[CCSD(T)//ωB97X-D3(BJ)] gas-phase dissociative electron attachment e⁻ + 1-C4H8 → CH3CHCHCH2⁻ + H, parent molecule: 1-butene (remark: not checked against measurements): thermochemical threshold energy at 0 K = 3.12 eV
[ωB97M-V//ωB97X-D3(BJ)] gas-phase ion-pair formation e⁻ + SiI(NMe2)2 → Si(NMe2)2⁺ + I⁻ + e⁻ (remark: not checked against measurements): thermochemical threshold energy at 0 K = 5.95 eV
[PBE0-D3(BJ)//ωB97X-D3(BJ)] reaction Ni(PH3)(g) + e⁻ → Ni⁻(g) + PH3(g) (remark: not checked against measurements; the double hybrid and the other functionals disagree): thermochemical threshold energy at 0 K = -0.29 eV
[B2GP-PLYP-D3(BJ)//ωB97X-D3(BJ)] gas-phase ion-pair formation e⁻ + CaMe → Ca⁺ + CH3⁻ + e⁻ (remark: not checked against measurements): thermochemical threshold energy at 0 K = 7.43 eV
[B2GP-PLYP-D3(BJ)//ωB97X-D3(BJ)] gas-phase dissociative electron attachment e⁻ + WF6(NMe3) → WF6⁻ + NMe3 (remark: not checked against measurements): thermochemical threshold energy at 0 K = -2.50 eV
[PBE0-D3(BJ)//ωB97X-D3(BJ)] reaction Pt(CO)3(PH3)(g) + e⁻ → Pt(CO)2(PH3)(g) + CO⁺(g) + 2e⁻ (remark: not checked against measurements): thermochemical threshold energy at 0 K = 14.82 eV
[ωB97M-V//ωB97X-D3(BJ)] gas-phase dissociative ionization e⁻ + NEtMe2 → (CH3)2NCHCH3⁺ + H + 2 e⁻, parent molecule: ethyldimethylamine: thermochemical threshold energy at 0 K = 8.94 eV
[B2GP-PLYP-D3(BJ)//ωB97X-D3(BJ)] gas-phase dissociative ionization e⁻ + Sn(OMe)2 → Sn(OMe)⁺ + OCH3 + 2 e⁻ (remark: not checked against measurements): thermochemical threshold energy at 0 K = 9.91 eV
[r2SCAN-D4//ωB97X-D3(BJ)] electron-induced heterolytic cleavage PH(OH) → P(OH)⁺ + H⁻ in the gas phase (remark: not checked against measurements): thermochemical threshold energy at 0 K = 10.97 eV
[B2GP-PLYP-D3(BJ)//ωB97X-D3(BJ)] gas-phase dissociative ionization e⁻ + BH2Me → BH2 + CH3⁺ + 2 e⁻ (remark: not checked against measurements): thermochemical threshold energy at 0 K = 14.17 eV
[PBE0-D3(BJ)//ωB97X-D3(BJ)] gas-phase dissociative electron attachment e⁻ + (SiMeCl2)2 → SiMeCl2⁻ + SiMeCl2, parent molecule: 1,1,2,2-tetrachloro-1,2-dimethyldisilane (remark: not checked against measurements): thermochemical threshold energy at 0 K = 1.21 eV
[r2SCAN-D4//ωB97X-D3(BJ)] the gas-phase dissociative electron attachment e⁻ + SiF2ClI → SiF2I⁻ + Cl (remark: not checked against measurements): thermochemical threshold energy at 0 K = 2.00 eV
[PBE0-D3(BJ)//ωB97X-D3(BJ)] the gas-phase dissociative ionization e⁻ + SOF → SO + F⁺ + 2 e⁻ (remark: not checked against measurements): thermochemical threshold energy at 0 K = 21.05 eV
[ωB97M-V//ωB97X-D3(BJ)] the gas-phase dissociative ionization e⁻ + Ta(OEt)4 → Ta(OEt)3 + OEt⁺ (rearranged) + 2 e⁻ (remark: not checked against measurements): thermochemical threshold energy at 0 K = 10.00 eV
[PBE0-D3(BJ)//ωB97X-D3(BJ)] gas-phase dissociative ionization e⁻ + ZrCpH2 → ZrCpH⁺ + H + 2 e⁻ (remark: not checked against measurements): thermochemical threshold energy at 0 K = 8.79 eV
[r2SCAN-D4//ωB97X-D3(BJ)] the gas-phase dissociative ionization e⁻ + As(SiH3)3 → As(SiH3)2 + SiH3⁺ + 2 e⁻ (remark: not checked against measurements): thermochemical threshold energy at 0 K = 11.05 eV